## Ge-I, $\mathrm{Co_{i}}$ defect, at the measured lattice, charge +1, spin 1, about Td symmetry, nucleus: Ge with 4 Ge at 2.45 Å, 4.69 Å from the atom with the most spin, mean of 12 alike
r2SCAN on HSE06 geometries results
remark: the isotropic part lacks core polarization
a$_{iso}$(⁷³Ge): -2.09 MHz
⁷³Ge anisotropic hf coupling A$_{aniso}$ (A∥ = A$_{iso}$ + 2A_aniso): -0.24 MHz